Ag1 Ni2 S4 V1 [P-42m, tetragonal], -1% biaxial strain in the (001) plane; v2-sregTM; spin polarisation near the Fermi level -81.81 %; largest spin moment on one atom 0.625 μB